Calculated properties

crystal; theory; calculated direct gap Eg,dir [eV]; expt.
zincblende zinc telluride; PBE0; 2.541; band gap = 2.26 eV (298 K)